Calculations on the reaction O-Y(C5H5)2* + H2O → O-Y(C5H5)(OH)* + CpH (co-reactant's ligand exchange; following O-H* + YCp3 → O-Y(C5H5)2* + CpH; the grafted Y is bonded to one O and one OH of the surface) on α-cristobalite SiO<sub>2</sub>(101) slab with 4.9 single Si–OH groups per square nanometer of surface (periodic cell with a 1.63 nm² cross section) with HSE06-D3(BJ)//r2SCAN+rVV10 (remark: r2SCAN+rVV10 missed its lab check on barriers) yield an activation barrier (from the adsorbed state) of 1.10 eV, a transition-state energy (relative to the separated reactants) of 0.07 eV and a reverse barrier (from the adsorbed products) of 0.32 eV.